Simulation summary

LDA predicts that ordered Ga2SeS0.5Te1.5 (Cm, no. 8) (remark: doubtful: it includes the strain energy of another functional's geometry) has a mixing energy relative to Ga4Se3Te3 and Ga4S3Te3 in the Cm structure of -12.81 meV atom⁻¹.